[r²SCAN+rVV10] wurtzite AlN doped with 25% In on the cation sites, with the dopants aligned in continuous columns along the c axis, relaxed lattice, Al36In12N48 simulation cell (remark: this method missed its lab check): optical permittivity perpendicular to c = 4.80, optical permittivity along c = 5.00
[RPBE] O adatom on clean Ni(100), surface concentration 1.04E14 cm-2: shortest bond from adsorbate O to surface Ni = 1.97 Å
[DFT-HSE06] cubic Zr3Au2Al (Fd-3m, cubic), crystal structure from r2SCAN: product ρλ of resistivity and mean free path (constant mean free path) = 32.6 ×10⁻¹⁶ Ω m²
[HSE06-D3//r²SCAN+rVV10] MoCl5(ads) on bare monoclinic-phase ZrO2(-111), non-dissociative adsorption, θ = 0.75 nm⁻² (remark: not checked against measurements; at best metastable, as a reacted form is lower in r2SCAN+rVV10): adsorption energy (negative if bound) = -3.82 eV
[DFT-r2SCAN] amorphous InGaZnO4 with a low mass density of 5.53 g cm⁻³, In atom (bonded to 6 O; 3.01 Å from the defect) at an O vacancy holding two H (charge +2; as one H on metal and a hydroxyl; the missing O was bonded to 2 In and 2 Zn; nearest metals In at 1.9 Å, In at 2.1 Å, Zn at 2.4 Å, Zn at 3.1 Å and Ga at 3.6 Å) (remark: not checked against measurements; a learned potential made the glass; without the cell's charged background, about 0.2 eV higher per unit of positive charge; with the core hole its sign may differ): initial-state In 1s binding-energy shift (relative to its element's mean in the defect-free film) = 0.09 eV, initial-state In 1s binding-energy shift (relative to the same atom without the defect) = 0.39 eV
[RPBE + transition-state theory with r²SCAN vibrations] Mo vacancy on Mo/Si-terminated A15 Mo3Si(100), bulk-truncated surface, most stable termination (remark: the same calculation in r2SCAN missed its lab check on pure metals' adatoms): log10 of the defect's own diffusion coefficient in cm²/s at 300 °C (along the faster of two perpendicular surface axes) = -13.5, log10 of the surface mass-transport diffusivity δD in cm³/s at 100 °C (along the faster of two perpendicular surface axes, stoichiometric crystal) = -37.5, log10 of the surface mass-transport diffusivity δD in cm³/s at 300 °C (along the faster of two perpendicular surface axes, stoichiometric crystal) = -27.1, log10 of the surface mass-transport diffusivity δD in cm³/s at 400 °C (along the faster of two perpendicular surface axes, stoichiometric crystal) = -24.2
[HSE06 on r²SCAN geometries] amorphous In-Ga-O with In:Ga = 1:1, O atom (bonded to 1 In and 2 Ga; 3.60 Å from the defect) at interstitial H (charge +1; as a hydroxyl; nearest metals Ga at 2.5 Å, Ga at 2.7 Å, In at 2.7 Å, In at 2.7 Å and Ga at 2.8 Å) (remark: such values missed their lab check; a learned potential made the glass): quadrupole coupling C_Q of ¹⁷O = 5.66 MHz
[ωB97X-D3(BJ)] gaseous Si(OtBu)⁺, singlet, cation of: (tert-butoxo)silicon: Hirshfeld charge on the Si atom = 0.79 e, Hirshfeld charge on the tert-butoxo ligand = 0.21 e
[DFT-PBEsol] Mo(110) with Ga in a quarter of its top layer (remark: the added element's arrangement is assumed): work function = 4.58 eV
[B2GP-PLYP-D3(BJ)//ωB97X-D3(BJ)] gas-phase dissociation MoCp2(OMe) → MoCp(OMe) + Cp (remark: not checked against measurements): bond dissociation energy at 0 K = 3.39 eV
[ωB97M-V//ωB97X-D3(BJ)] gaseous RhCl(OH)⁺, cation of: chloro(hydroxo)rhodium: ground-state spin multiplicity = 3
[HSE06 on r²SCAN+rVV10 geometries] polar o-Hf0.5Zr0.5O2 with 6.25% of the cations replaced by Be and 3.12% of the O sites left vacant as compensation, 0 GPa, one Hf15Zr15Be2O62 quasirandom supercell, spatially uniform +P to −P switching, cross-plane oxygen motion through Pbcm (remark: not checked against measurements): switching barrier = 203.2 meV per formula unit
[r²SCAN+rVV10] atomic H adsorbed on GaN(0001), with three Cl for every four top Ga atoms, surface concentration 0.95E14 cm-2 (remark: not checked against measurements; the slab has an unscreened polarization field; a bond of the surface opens): adsorption energy (negative if bound) = -0.91 eV, adsorption energy (against half a free H2 molecule) = 1.43 eV
[r²SCAN on HSE06 geometries] wurtzite ZnO (P63mc), Ni on Zn's site, charge +1, spin 3/2, about C3v symmetry, nucleus: O with 4 Zn at 1.96 to 1.98 Å, 4.94 Å from the atom with the most spin, mean of 3 alike: quadrupole coupling eQVzz/h of ¹⁷O = -0.35 MHz, net spin on the atom (in its Voronoi cell) = 0.006 electrons
[HSE06 on r²SCAN geometries] amorphous In-Ga-Zn oxide (In:Ga:Zn = 2:1:2), In atom (bonded to 6 O; 3.56 Å from the defect) at interstitial H (charge -1; as H on metal; nearest metals Ga at 1.6 Å, Ga at 2.1 Å, Zn at 2.9 Å, Ga at 3.2 Å and Ga at 3.2 Å) (remark: such values missed their lab check, which had only other elements; a learned potential made the glass; usually not the lowest form at this charge; the sign means little, as η is near 1): quadrupole coupling C_Q of ¹¹⁵In = 211 MHz
[ωB97X-D3(BJ)] gaseous ZrH(NHMe)3⁻, doublet, anion of: hydridotris(methylamido)zirconium (remark: the ion is at best metastable): Hirshfeld charge on the Zr atom = 0.36 e, Hirshfeld charge on the lone H on the central Zr = -0.28 e, least positive Hirshfeld charge on one methylamido ligand = -0.38 e, most positive Hirshfeld charge on one methylamido ligand = -0.34 e, Hirshfeld spin population on the Zr atom = 0.77, Hirshfeld spin population on the lone H on the central Zr = 0.03